Calculated properties

With HSE06, we obtain for TaNiCo2Cu2 (Imm2) (remark: doubtful: the cell isn't fully relaxed) a calculated bandgap energy of 0.00 eV.

Calculations on Ba4SiGeS4Se4 (Pm) with WC yield a calculated bandgap energy of 2.07 eV.

Calculations on HgSbP (Cm) (-0.8% uniaxial strain along [010]) with HSE06+D3(BJ) yield a calculated bandgap energy of 0.00 eV.

Calculations on RbLiCd3O4 (Cm) (+0.5% uniaxial strain along [010]) with GW (G0W0@HSE06) yield a calculated bandgap energy of 2.33 eV.

With LDA, we obtain for BaNaMg2In2 (P-3m1) a calculated bandgap energy of 0.00 eV.

Calculations on In4Ga3P3As4 (R3m, #160) (-3% [0001] uniaxial strain) with HSE06 yield a calculated bandgap energy of 0.82 eV.

Calculations on TiAg5 (P4/mmm, #123) (same cell size and shape as ZrAg5) with rev-vdW-DF2 yield a calculated bandgap energy of 0.00 eV.

Calculations on TiCoGe (P-62m, #189) ((0001) in-plane biaxial strain of +3.6%, no out-of-plane cell relaxation) with PBEsol+DMFT yield a calculated bandgap energy of 0.00 eV.

With HSE06+D3, we obtain for Cd4Cl3FAt4 (I-42m, #121) a calculated bandgap energy of 1.20 eV.

With HSE06+D3(BJ), we obtain for C2Br4S2 (P21/c, #14) (same cell size and shape as C2Cl4S2) a calculated bandgap energy of 3.69 eV.

Calculations on dibarium silicate (Fddd, #70) (same cell size and shape as Sr2SiO4) with PBE0+SOC yield a calculated bandgap energy of 6.81 eV.

With HSE03, we obtain for Rb3AgI2 (Immm, #71) a calculated bandgap energy of 2.33 eV.